r²SCAN run on altaite (lead telluride), niobium atom occupying a lead lattice site (Nb_{Pb}), 1 out of 16 finished: net spin magnetisation per cell = 3 μ_B, largest local magnetic moment (spin contribution) = 2.380 μ_B
B1WC run on γ-gallium selenide, ruthenium atom occupying a selenium lattice site (Ru_{Se}) (site 2 of 2), 1 out of 14 finished: net spin magnetisation per cell = 2 μ_B, largest local magnetic moment (spin contribution) = 1.752 μ_B
r2SCAN+D3(BJ)-ATM run on Mg₃Nb₆O₁₁ in P-3m1, #164, molybdenum atom occupying a niobium lattice site (Mo_{Nb}), 1 out of 12 finished: net spin magnetisation per cell = 1 μ_B, largest local magnetic moment (spin contribution) = 0.580 μ_B
MS1 run on ringwoodite (magnesium orthosilicate), molybdenum atom occupying a magnesium lattice site (Mo_{Mg}), 1 out of 16 finished: net spin magnetisation per cell = 1.999 μ_B, largest local magnetic moment (spin contribution) = 1.650 μ_B
r²SCAN run on Ga3AlP4 in P3m1, neutral Ga vacancy (site 6 of 6), 48-atom cell (remark: doubtful) finished: net spin magnetisation per cell = 0.983 μ_B
r²SCAN run on MgZn₇SSe₇ in Cm, #8, copper atom occupying a zinc lattice site (Cu_{Zn}) (site 5 of 5), 14.3% Cu doping (remark: doubtful) finished: net spin magnetisation per cell = 0.452 μ_B, largest local magnetic moment (spin contribution) = 0.167 μ_B
GGA-PBEsol run on SnGe₃O₈ in C2/m, #12, vanadium atom occupying a germanium lattice site (site 2 of 2), 1 out of 9 finished: net spin magnetisation per cell = 1 μ_B, largest local magnetic moment (spin contribution) = 0.808 μ_B
LDA run on galena (lead sulfide), germanium atom occupying a sulfur lattice site (Ge_{S}), 1 out of 16 (remark: doubtful) finished: net spin magnetisation per cell = 0.198 μ_B, largest local magnetic moment (spin contribution) = 0.022 μ_B
LDA run on InSiTe₃ in P-31m, #162, bismuth atom occupying a silicon lattice site (Bi_{Si}), 16.7% Bi doping (remark: doubtful) finished: net spin magnetisation per cell = 0.000 μ_B, largest local magnetic moment (spin contribution) = 0.000 μ_B
BEEF-vdW run on HfGeO4 in I41/a, Br substituting for O, 1 in 16 finished: net spin magnetisation per cell = 1 μ_B, largest local magnetic moment (spin contribution) = 0.305 μ_B
LDA run on Ba₂AuO₂Cl in R-3m, #166, neutral vacancy on the barium sublattice (V_{Ba}), 42-atom supercell finished: net spin magnetisation per cell = 2 μ_B, largest local magnetic moment (spin contribution) = 0.178 μ_B
LDA run on Cs4TeHI in I4mm, neutral Cs vacancy (next to 2 H), 35-atom cell (remark: doubtful) finished: net spin magnetisation per cell = 0.000 μ_B, largest local magnetic moment (spin contribution) = 0.000 μ_B